First-principles data

At the at 1064 nm, r²SCAN carried to HSE06's gap by Miller's rule level, LaBiSb2O8 in C2 (wavelength: 1064) shows an effective nonlinear optical coefficient at 1064 nm maximized over phase-matching directions of 1.76 pm/V, a phase-matched figure of merit d_eff²/n³ at 1064 nm of 0.331 pm²/V², a powder d_eff (λ = 1064 nm) of 1.41 pm/V and a maximum second-order NLO coefficient d with the second harmonic co-polarized with the 1064 nm pump of 2.50 pm/V.